crystal  symmetry  case  method  remark  result
gas-phase dissociative ionization e⁻ + RuCpMe(CO) → RuMe(CO) + Cp⁺ + 2 e⁻  -  -  PBE0-D3(BJ)//ωB97X-D3(BJ)  not checked against measurements  E<sub>th</sub> (thermochemical, 0 K) 11.88 eV
aqueous [Zn(C2H3N3)(H2O)5]²⁺  -  octahedral, singlet, ligand bound by 1 ring N, protonated at ring N; ligand, in any protonation state: 1,2,3-triazole  ωB97M-V/SMD//B3LYP-D4 with no outer waters  -  E<sub>HOMO</sub> -10.393 eV; LUMO energy (may be a diffuse state) 0.388 eV; continuum solvation energy -819.8 kJ mol⁻¹; dipole moment in the center-of-mass frame 4.11 D
amorphous InGaZnO4 of low density (4.75 g/cm³)  -  In atom (neighbours O at 2.01, 2.05, 2.10, 2.14 and 2.49 Å; nearest metal Zn at 2.91 Å; 2.79 Å from the defect) at interstitial H (charge 0; as H on metal; nearest metals In at 2.3 Å, In at 2.5 Å, In at 2.6 Å, Ga at 2.7 Å and In at 2.8 Å)  DFT-r2SCAN  a learned potential made the glass; the structure isn't a minimum in HSE06; this method's Ga and In couplings were 30 to 70% too small in two measured radicals; the isotropic part lacks core polarization; this form is never the stable one in HSE06  A<sub>iso</sub>(¹¹⁵In) -56.1 MHz; A<sub>min</sub>(¹¹⁵In) (hyperfine principal value of smallest magnitude) -54.6 MHz; ¹¹⁵In hyperfine coupling tensor principal component (intermediate in magnitude) -56.2 MHz; ¹¹⁵In HFCC (largest-magnitude principal component) -57.5 MHz
gas-phase dissociative ionization e⁻ + AlMe3(C2H4) → AlMe3 + C2H4⁺ + 2 e⁻  -  -  ωB97M-V//ωB97X-D3(BJ)  not checked against measurements  E<sub>th</sub> (thermochemical, 0 K) 10.54 eV
InF<sub>3</sub> (bulk)  R-3c  etch reaction InF3(s) + HBr(g) → InF2Br(g) + HF(g)  HSE06-D3(BJ)//r2SCAN+rVV10  only r2SCAN+rVV10 has a lab check's verdict  overall ΔE per removed atom 2.35 eV
diamond cubic Si  Fd-3m  interstitial Mn, charge +1, spin 2, about C3v symmetry, nucleus: Si with 4 Si at 2.36 to 2.41 Å and 1 Mn at 2.73 Å, 2.73 Å from the atom with the most spin, mean of 3 alike  PBEsol on HSE06 geometries  the isotropic part lacks core polarization  ²⁹Si Fermi contact term -2.41 MHz; anisotropic ²⁹Si hyperfine constant b (A∥ = a + 2b) -1.88 MHz
AlH<sub>2</sub>F on the Al/Ni-terminated (110) surface of NiAl  -  -  optB88-vdW//rev-vdW-DF2  the same calculation in rev-vdW-DF2 missed its lab check on binding energies  harmonic-oscillator adsorption free energy at 10 Pa, 200 °C -0.64 eV; harmonic-oscillator adsorption free energy at 10 Pa, 300 °C -0.38 eV; harmonic-oscillator adsorption free energy at 10 Pa, 400 °C -0.12 eV
Sc in place of Hf at the 180° domain wall on (010) in polar orthorhombic (Pca21) HfO2  -  with the tetragonal pattern reversed and the polar layers in register, which is locally Pbca, charge -1, defect at (0, 0, 0) of the non-polar parent's cell, one defect per 53 Å² of wall, wall moving with oxygen crossing the cation plane  r2SCAN+rVV10  not checked against measurements; uncorrected for its images' field, which can attract the wall  activation energy for the domain wall to step through the defect (easier direction) 0.895 eV; harder-direction activation barrier for a domain-wall step across the defect 0.904 eV; largest overall uphill energy for the domain wall to get past the defect, easier of the two directions 0.895 eV; overall activation energy for the domain wall to cross the defect, harder direction 0.904 eV
regular Zn-O bonding site near the all-amorphous interface of HfO<sub>2</sub> on In<sub>3</sub>GaZn<sub>2</sub>O<sub>8</sub>  -  0.9 Å into the amorphous HfO2 from interface 1, total charge 0, reaction: among the atoms of Zn-O + HF, a step that breaks O-H and Hf-O and forms Zn-O, O-Hf and O-H  HISS  one path at one site in one model; a more direct path may be much lower; more than one step, with one saddle converged; not checked against measurements  activation energy of the forward reaction 1.27 eV; reverse reaction barrier 1.89 eV
amorphous MoO3 with 4.1 OH per nm² (a model of molybdenum's native oxide)  -  MoCl5 adsorbed on a full inhibitor layer of aniline (bound by aniline + OH* → C6H6N* + H2O; 2.7 per nm²), 1.46 nm² cell  r2SCAN+rVV10  one patch of a glass that a learned potential made  minimum interatomic distance between Mo of the adsorbed molecule and O of the substrate surface 2.06 Å; Mo height of the precursor above the pristine layer's top heavy atom -1.6 Å; Bader charge of the adsorbate -0.13 e
CH<sub>3</sub>CCHCCH<sub>2</sub>* → CH<sub>3</sub>CCHCCH* + H* on Ni/Si-terminated NiSi(111)  -  -  optB88-vdW//rev-vdW-DF2  not checked against measurements  Δ<sub>r</sub>E for separately adsorbed species -0.22 eV
non-crystalline SiO<sub>2</sub> with 4.1 surface OH groups per square nanometer  -  reaction O-H* + Ru(tmm)(CO)3 → O-Ru(CO)3(tmm·H)* (Ru(tmm)(CO)3 = tricarbonyl(trimethylenemethane)ruthenium) at a full inhibitor layer of 1,3-dimethylimidazol-2-ylidene (bound by IMe + H* → C5H9N2*; 0.7 per nm²), A = 1.45 nm², P = 10 Pa  transition-state theory on rev-vdW-DF2//r2SCAN+rVV10  not checked against measurements; one patch of a glass that a learned potential made; the slab has a lower form; with estimated vibrations  activation energy for reaction out of the adsorbed state from the Arrhenius equation at 250 °C 1.22 eV; log10[k(250 °C)/s⁻¹] for the adsorbed precursor state reacting 0.2; log10 of the reverse rate constant in s⁻¹ at 250 °C 4.0; log10 of the gross forward rate per site in s⁻¹ at 250 °C, not corrected for the reverse reaction -8.1